Computed values

[r2SCAN] CrAl3 (P63/mmc, #194), (0001) surface, 4.5 Å thick layer: DOS within ~0.2 eV of EF = 0.579 states/eV per atom, electron spin polarization in an energy window around EF = -38.28 %, maximum spin magnetic moment on a single atom = 3.588 Bohr magnetons
[HSE06] AuCu (Pm-3m, #221), (110) surface, 10.8 Å thick layer: DOS within ~0.2 eV of EF = 0.212 states/eV per atom
[HSE06] TaIr (Pmma, #51), (100) surface, 20.6 Å thick layer: DOS within ~0.2 eV of EF = 0.521 states/eV per atom
[HSE06] Y3Pt2AuZn3, slab model of the (10-10) surface, ~13 Å thick: DOS within ~0.2 eV of EF = 0.547 states/eV per atom
[MS-PBEl] Sr2CaAu (Pnma), (010) surface, 10.3 Å film: DOS within ~0.2 eV of EF = 0.885 states/eV per atom
[HSE06] MnFe2Pt8 (C2/m, #12), (100) surface, 13.3 Å thick layer: DOS within ~0.2 eV of EF = 0.445 states/eV per atom, electron spin polarization in an energy window around EF = -32.06 %, maximum spin magnetic moment on a single atom = 4.344 Bohr magnetons
[N12] NiPtBi2 (P-3m1, #164), (11-20) surface, 8.5 Å thick layer: DOS within ~0.2 eV of EF = 0.597 states/eV per atom
[PBEsol] Pt8Ni (I4/mmm, #139), (100) surface, 12.3 Å thick layer: DOS within ~0.2 eV of EF = 1.736 states/eV per atom, electron spin polarization in an energy window around EF = -20.63 %, maximum spin magnetic moment on a single atom = 0.798 Bohr magnetons
[r²SCAN+rVV10] HfPtSi2 (Pmn21, #31), (010) surface, 5.7 Å thick layer (remark: doubtful): DOS within ~0.2 eV of EF = 0.352 states/eV per atom
[PBEsol] AuInBi (P63mc), (11-20) surface, 6.7 Å film (remark: doubtful): DOS within ~0.2 eV of EF = 0.536 states/eV per atom
[mBEEF] ScZnIn2 (Cmcm, #63): DOS within ~0.2 eV of EF = 0.340 states/eV per atom
[r2SCAN] IrPdGe2 (Pmn21, #31), (100) surface, 10.9 Å thick layer: DOS within ~0.2 eV of EF = 0.327 states/eV per atom
[PBEsol] Hf4FeGa (P4/mcc, #124), (110) surface, 9.0 Å thick layer: DOS within ~0.2 eV of EF = 0.904 states/eV per atom
[HSEsol] Zr2O (Pnnm, #58), (110) surface, 11.4 Å thick layer: DOS within ~0.2 eV of EF = 0.505 states/eV per atom
[PBEsol] Ir2Rh (I41/amd), (001) surface, 17.2 Å film: DOS within ~0.2 eV of EF = 1.064 states/eV per atom
[r2SCAN] BaAuGa2, slab model of the (001) surface, around 14 Å in thickness, indices relative to the ordered structure's axes, outermost Ga exchanged for Cd: DOS within ~0.2 eV of EF = 0.581 states/eV per atom